First-principles data

| compound | system | theory | remark | result |
|---|---|---|---|---|
| amorphous InGaZnO4 (cooled at 270 K/ps) | O atom (bonded to 1 In, 1 Ga and 1 Zn; 2.74 Å from the defect) at an O vacancy holding one H (charge +1; as H on metal; the missing O was bonded to 2 In and 2 Zn; nearest metals In at 1.9 Å, In at 2.4 Å, Zn at 2.8 Å, Zn at 2.8 Å and Zn at 3.0 Å) | LAK on r2SCAN geometries | such values missed their lab check; a learned potential made the glass | ¹⁷O quadrupolar coupling constant C_Q 5.61 MHz |
| gas-phase dissociative electron attachment e⁻ + Mo(OMe)4 → Mo(OMe)3⁻ + OCH3 | - | ωB97M-V//ωB97X-D3(BJ) | not checked against measurements; a ground state's spin is unsure | thermochemical threshold at 0 K 2.72 eV |